Calculated properties

When gaseous MoClBr (name: bromochloromolybdenum) is calculated with binary-encounter-Bethe (BEB) theory on G0W0 levels//ωB97X-D3(BJ) (remark: not checked against measurements), the peak total electron-impact ionization cross section is 13.7 Å² and the electron energy at the peak of the ionization cross section is 64 eV.
We ran HSE06 on r²SCAN geometries on cleavage on the (11-20) plane of SiC in P63mc (4H polytype, cut between atomic planes 1.54 Å apart, with Si and C outermost on both sides) (remark: not checked against measurements) and found that its relaxed work of separation (both faces together, in the 1×1 cell) is 6.13 J/m².
We ran r²SCAN on r²SCAN+rVV10 geometries on a T-phase (P42/nmc) ZrO2 (101) film with 6 layers of metal ions and vacuum on both sides (indexed with a = 3.6 Å, b = 3.6 Å, c = 5.2 Å, no adsorbates, Ca-doped in the second cation layer, 1 Ca on Zr sites and 1 O vacancy per 45 Å² cell) (remark: not checked against measurements) and found that its solution energy (taking up rock-salt CaO and giving off monoclinic ZrO2) is -0.728 eV per Ca and its change on doping in the vacuum-level step (face near the dopants minus far face) is -0.86 eV.
We ran rev-vdW-DF2 on Rh in place of one Ni atom 3.8 Å below the Ni-terminated δ-Ni2Si(100) surface (axes b < a < c) (remark: this method missed its lab check on pure metals; the clean slab may be magnetic) and found that its substitution energy (Rh taken from solid Rh, Ni returned to ferromagnetic solid Ni) is -0.17 eV.
When the band of the antisymmetric N-H stretch of NH2 bonded to Hf (2 modes per cell) at the reacting site after the step N-H* + N-Hf(NH2)3* → (N)2Hf(NH2)2* + NH3 (earlier: HfCl4 binds at N-H and loses Cl as HCl, then NH3 replaces the grafted group's Cl with NH2, releasing HCl (three times)) on AlN(10-10) fully covered with Al–NH2 and N–H groups (one adsorbate per top-layer Al or N) (lateral cell size 0.9 nm²) is calculated with DFT (PBEsol) (remark: not checked against measurements; the product may have lower forms), the infrared intensity (per cell, field normal to the surface) is 7.1 km/mol.
When SiH2I adsorbed on Si-terminated CoSi2(111) precovered with 0.7 iPr-dad per nm² (1.49 nm² cell, iPr-dad: 1,4-diisopropyl-1,4-diazabutadiene) is calculated with rev-vdW-DF2 (remark: this method missed its lab check on clean surfaces), the formation energy (against SiH4(g), HI(g) and H2(g)) is -2.01 eV.
We ran DD-PBE0 on HSE06 geometries on a N–Hf defect pair (N_O–Hf_Al) in alpha-Al2O3 (charge +1, spin 1/2, about C1 symmetry, nucleus: Al with 5 O at 1.86 to 2.00 Å and 1 N at 1.91 Å, 1.91 Å from the atom with the most spin) and found that its quadrupole coupling eQVzz/h of ²⁷Al is -5.05 MHz and its net spin on the atom (in its Voronoi cell) is 0.001 electrons.
We ran r2SCAN meta-GGA on an O atom (bonded to 1 Ga and 3 Zn; 3.04 Å from the defect) at an O vacancy holding two H (charge 0; as two H on metals; the missing O was bonded to 1 In, 1 Ga and 1 Zn; nearest metals Ga at 1.7 Å, Zn at 2.1 Å, In at 2.2 Å, Zn at 3.4 Å and Ga at 3.5 Å) in a-InGaZnO (In:Ga:Zn = 2:1:2) (remark: such values missed their lab check; a learned potential made the glass) and found that its quadrupole coupling C_Q of ¹⁷O is 2.95 MHz and its field-gradient asymmetry η is 0.72.